Computed values

r²SCAN+rVV10 run on w-AlN:Dy with Dy at 8.33% of cation sites, cell and ions relaxed to zero stress, single Al44Dy4N48 SQS cell (remark: the same calculation in HSE06 missed its lab check; 4f levels left out) finished: calculated bandgap energy (counting any defect levels) = 4.17 eV
r2SCAN run on polar orthorhombic (Pca21) HfO2 with Sr on 3.12% of the cation sites and compensating vacancies on 1.56% of the O sites, (111) film at -3% biaxial strain, one quasi-random Hf31SrO63 cell (remark: not checked against measurements) finished: calculated bandgap energy (counting any defect levels) = 4.23 eV
HSE06 on r²SCAN+rVV10 geometries run on Hf0.5Zr0.5O2:Te (Pca2₁, Te on 12.5% of cation sites), cell and ions relaxed to zero stress, single Hf14Zr14Te4O64 SQS cell (remark: not checked against measurements) finished: calculated bandgap energy (counting any defect levels) = 4.26 eV
LDA run on Ce-doped monoclinic ZrO2 (P21/c) with 3.12% of cation sites substituted, cell and ions relaxed to zero stress, single Zr31CeO64 SQS cell (remark: not checked against measurements) finished: calculated bandgap energy (counting any defect levels) = 2.28 eV
r²SCAN+rVV10 run on V/N co-doped HfO2 (antipolar o-phase, Pbca, 12.5% V on cation sites, 6.25% N on anion sites), cell and ions relaxed to zero stress, single Hf28V4O60N4 SQS cell (remark: not checked against measurements) finished: calculated bandgap energy (counting any defect levels) = 2.37 eV
HSE06 on r²SCAN+rVV10 geometries run on antipolar o-Hf0.5Zr0.5O2 (Pbca) with C substituted at 3.12% of the cation sites, cell and ions relaxed to zero stress, single Zr16Hf15CO64 SQS cell (remark: not checked against measurements) finished: calculated bandgap energy (counting any defect levels) = 5.19 eV
HSE06 on r²SCAN+rVV10 geometries run on Al0.75Sc0.25N (wurtzite), Ca content 4.17% and Zr content 4.17% of cation sites, unstressed, one Al32Sc12Zr2Ca2N48 SQS, +P to −P along the lowest unconstrained path located, 48 f.u. switched finished: calculated bandgap energy (at the transition state) = 3.78 eV
LDA run on Zn/Ti co-substituted Al0.67Sc0.33N in the layered hexagonal phase, kept flat, with cation-site fractions of 4.17% and 4.17%, respectively, cell and ions relaxed to zero stress, single Al28Sc16Ti2Zn2N48 SQS cell (remark: the same calculation in HSE06 missed its lab check) finished: calculated bandgap energy (counting any defect levels) = 1.06 eV
LDA run on vacancy-compensated Sr-doped Pca2₁ Hf0.5Zr0.5O2, Sr on 6.25% of cation sites and vacancies on 3.12% of O sites, (111) film, +2% epitaxial strain, one Hf15Zr15Sr2O62 SQS supercell (remark: not checked against measurements) finished: calculated bandgap energy (counting any defect levels) = 3.55 eV
HSE06 on r²SCAN+rVV10 geometries run on (Mg, Si)-codoped AlN in the rocksalt structure (12.5% and 12.5% of cation sites, respectively), cell and ions relaxed to zero stress, single Al36Mg6Si6N48 SQS cell (remark: this method missed its lab check) finished: calculated bandgap energy (counting any defect levels) = 5.08 eV
HSE06 on r²SCAN+rVV10 geometries run on wurtzite Al0.75Sc0.25N with O on 12.5% of the anion sites and compensating vacancies on 4.17% of the cation sites, stress-free, one quasi-random Al34Sc12N42O6 cell (remark: this method missed its lab check) finished: calculated bandgap energy (counting any defect levels) = 4.16 eV
r²SCAN+rVV10 run on rock salt ZnO with uncompensated vacancies on 4.17% of the O sites, Zn48O46 supercell, zero stress (remark: the same calculation in HSE06 missed its lab check) finished: calculated bandgap energy (counting any defect levels) = 0.67 eV